Simulation summary

Within r²SCAN, BiGaO3 in C2/c is found to have a mean atomic volume of 12.0 A^3/atom. Within r²SCAN+rVV10, RhC2O5 in P21/c is found to have a mean atomic volume of 11.9 A^3/atom. Within r²SCAN, Nb5Ru4B in C2/m is found to have a mean atomic volume of 15.3 A^3/atom. CoPd2ZrO6 in P-1 was studied in r²SCAN+U, where its mean atomic volume equals 11.4 A^3/atom. Within r²SCAN+rVV10, AlGeSe in P63mc is found to have a mean atomic volume of 24.2 A^3/atom. Zr2Ta2Mn3 in P3m1 was studied in r²SCAN, where its mean atomic volume equals 17.3 A^3/atom. Within r²SCAN, Sr2YSnN3 in C2/m is found to have a mean atomic volume of 19.0 A^3/atom. V2AuGe in P1 was studied in r²SCAN, where its mean atomic volume equals 15.2 A^3/atom. VCu2Bi in P4/mmm was studied in r²SCAN+rVV10, where its mean atomic volume equals 16.5 A^3/atom. Gd2RuO5 in P42/m was studied in r²SCAN, where its mean atomic volume equals 13.8 A^3/atom. YFeSc2O6 in Pnma was studied in r²SCAN+U, where its mean atomic volume equals 12.9 A^3/atom. Within r²SCAN+rVV10, CoTiW2S6 in Cmcm is found to have a mean atomic volume of 16.3 A^3/atom. Pd2SeS in Cccm was studied in r²SCAN+rVV10, where its mean atomic volume equals 18.5 A^3/atom. Within r²SCAN+U, MnGa3O6 in P1 is found to have a mean atomic volume of 10.7 A^3/atom. Within r²SCAN+rVV10, Bi3NbO5 in Pca21 is found to have a mean atomic volume of 17.9 A^3/atom. Within r²SCAN, HfMnZn2 in P-6m2 is found to have a mean atomic volume of 15.9 A^3/atom. Within r²SCAN, TiNbAs2 in P21/m is found to have a mean atomic volume of 17.9 A^3/atom. Within r²SCAN, CaAlO2 in Imma is found to have a mean atomic volume of 12.9 A^3/atom. ZrCo2Ag in P3 was studied in r²SCAN, where its mean atomic volume equals 14.9 A^3/atom. SrFe5OsO11 in P-3m1 was studied in r²SCAN+U, where its mean atomic volume equals 11.1 A^3/atom. Within r²SCAN, Gd3In5O12 in P-6m2 is found to have a mean atomic volume of 14.7 A^3/atom. Within r²SCAN, Pt2WO5 in R-3m is found to have a mean atomic volume of 15.5 A^3/atom. Within r²SCAN, Y2CoTi2N5 in Cmcm is found to have a mean atomic volume of 11.6 A^3/atom. Cs3CoFe3O8 in P1 was studied in r²SCAN+U, where its mean atomic volume equals 19.2 A^3/atom.